Calculated properties

According to r2SCAN with semicore states, an O atom (bonded to 2 In, 1 Ga and 1 Zn at 1.85 to 2.38 Å) in amorphous InGaZnO4 cooled from the melt at 3 K/ps (pristine, quenched model 2) (remark: such values missed their lab check; a learned potential made the glass; the sign means little, as η is near 1) has an oxygen-17 quadrupolar coupling C_Q of 2.73 MHz.

According to HSE06 on r2SCAN geometries, an O atom (bonded to 3 Ga; 2.99 Å from the defect) at an O vacancy holding one H (charge +1; as H on metal; the missing O was bonded to 3 Ga; nearest metals Ga at 1.7 Å, Ga at 1.9 Å, Ga at 2.5 Å, Ga at 3.1 Å and Ga at 3.5 Å) in amorphous Ga2O3 (remark: such values missed their lab check; a learned potential made the glass) has an oxygen-17 quadrupolar coupling C_Q of 6.74 MHz.